DFT results

At the r2SCAN+rVV10 level, zirconium-site sodium in cubic perovskite barium zirconate (1 in 8) (remark: doubtful: the moment doesn't fit the electron count, so bands are partly filled on this k-mesh) shows a total spin moment per cell of 2.851 μ_B and a largest single-site spin moment (m_max) of 0.378 μ_B.
According to PBEsol+D3, orthorhombic copper indium sulfide(100) surface (Pnma) (12.8 Å film) has a VBM depth below vacuum of 5.72 eV. In experiments on CuInS2 (I-42d), the ionisation energy is 5.05 eV.
According to r2SCAN-L, tantalum-site aluminum in wolframite-type gallium tantalate (1 in 4) has a total spin moment per cell of 2 μ_B and a largest single-site spin moment (m_max) of 0.577 μ_B.
At the r²SCAN level, a neutral N vacancy (next to 3 Nb and 3 Ti) in TiNb3C2N2 (R3m) (32-atom cell) shows a density of states within about 0.4 eV of the Fermi energy of 0.330 states/eV per atom.
At the r²SCAN level, tetragonal ordered MnAl0.25Ga0.75Ge (I4mm) shows a ρ of 6.855 g/cm³, a mean NN distance of 2.510 angstrom, a lattice parameter a of 5.525 angstrom, a unit-cell parameter c of 11.85 angstrom, an average distance between Ga and its 9 nearest neighbours of 2.675 angstrom and an average distance between Al and its 9 nearest neighbours of 2.672 angstrom.
According to PBEsol, CaZn4Si3 (P4/mmm) has a ΔEf of -0.16 eV/atom.
According to PBEsol, the (100) surface of Pd8Te (I4/mmm) (8.3 Å film) has a surface energy σ of 1.78 J m⁻².
At the WC level, monoclinic SrLaCuTe3(010) surface (P21/m) (8.7 Å film) shows a VBM depth below vacuum of 4.54 eV.
According to PBEsol, strontium-site cerium in K2NiF4-type strontium orthotitanate (1 in 10) has a lattice parameter a of 3.880 angstrom, a unit-cell parameter c of 12.42 angstrom, an average distance from the dopant site to its 9 nearest neighbors of 2.564 angstrom and a per-atom volume change ΔV/V0 of -0.111 %.
At the BEEF-vdW level, a neutral indium vacancy defect in tetragonal Mg5Rh4In (P4/mmm) (40-atom cell, from the pure elements) (remark: doubtful: it includes the strain energy of another functional's geometry) shows a defect formation enthalpy ΔHf of 0.60 eV.
According to HSE06+D3(BJ), Te substituting for Br in CuH6N2Br (C2/c) (25% Te) has a calculated width of the largest electronic gap close to EF of 2.109 eV, a calculated energy gap between occupied and unoccupied states of 0.597 eV, a total spin moment per cell of 1 μ_B and a largest single-site spin moment (m_max) of 0.303 μ_B.
According to PET-MAD-S 1.6 (machine-learned potential), platinum-site copper in cubic Pt6Pd2B (Fm-3m) (1 in 24) has an energy of substitution of 0.00 eV.
According to r²SCAN, silicon-site gallium (3-fold site) in orthorhombic ZrPtSi2 (Cmcm) (1 in 36) (remark: doubtful) has an energy of substitution of 0.44 eV.
According to r²SCAN, MnGa2O4 (C2/m) (remark: not the ground state) has a net magnetization of 0.71 μ_B/atom.
According to HSE06, the (11-20) surface of Mg4PtPdGe2 (P-6m2) (10.9 Å film) (remark: doubtful: it includes the strain energy of another functional's geometry) has a surface energy σ of 0.95 J m⁻².
According to r2SCAN+D3(BJ)-ATM, a neutral native fluorine interstitial in monoclinic Li2MoOF5 (Cm) (27-atom cell) has a total spin moment per cell of 2 μ_B and a largest single-site spin moment (m_max) of 0.532 μ_B.